Simulation summary

We ran r2SCAN+rVV10 on a sheet of CoTeI in C2/m (1 layer) and found that its VBM depth below vacuum is 5.19 eV.
We ran DFT-r2SCAN on a (110)-oriented film of Zr-Pd-In compound ZrPd₂In (with a thickness of about 7 Å) and found that its electronic DOS in a window of about ±0.2 eV centered on the Fermi energy is 0.706 states/eV per atom.
We ran PET-OMAD-S (machine-learned potential) on Zr₆CN₅ in C2/m and found that its E_f is -1.83 eV/atom.
Measurements on bulk PdTe (NiAs type, P63/mmc) find a band gap of 0 eV (a metal, no gap). We ran HSE12s on the (112̄0) face of kotulskite (PdTe) (slab thickness = 6.2 Å) and found that its calculated band-gap energy is 0.00 eV.
When MgZnO2 in Pna21 is calculated with DFT-r2SCAN, the cell volume per atom is 11.8 Å^3/atom.
We ran DFT-r2SCAN on the (100) face of Ag₂GeS₂Te in Imm2 (slab thickness = 4.1 Å) and found that its VBM depth below vacuum is 5.45 eV.
When the (001) face of barium selenide BaSe₃ in Cmcm (slab thickness = 11.7 Å) is calculated with DFT-r2SCAN, the E_vac − E_CBM is 3.83 eV.
We ran PET-OMAD-S (machine-learned potential) on the neutral Pd vacancy (VPd) (site 3 of 4) in Pt-Pd-Zn compound PtPd₉Zn₂ in P4/mmm (vs. pure elements, 48 atoms/cell) and found that its defect formation energy is 1.25 eV.
We ran DFT-r2SCAN on the neutral Ga vacancy (VGa) (site 2 of 2) in In₂Ga₂STe₅ in Cm (30-atom simulation cell) and found that its calculated largest eigenvalue gap in the neighborhood of the Fermi level is 0.671 eV and its calculated energy gap between occupied and unoccupied states is 0.000 eV.
We ran MACE-MPA-0 (machine-learned potential) on the (100) face of Sc-Mn-Rh compound Sc₂MnRh₃ in Cmmm (slab thickness = 6.5 Å) and found that its specific surface energy is 1.65 J/m2.
We ran r2SCAN+rVV10 on the neutral Cr vacancy (VCr) in barium copper chromium arsenide BaCuCrAs₂ in I4̄m2 (vs. pure elements, 25 atoms/cell) (remark: doubtful: it includes the strain energy of another functional's geometry) and found that its defect formation energy is 1.32 eV.
We ran DFT-HSE06 on the (100) surface of K3Na2I5 in Immm (9.5 Å film) and found that its calculated band-gap energy is 4.28 eV.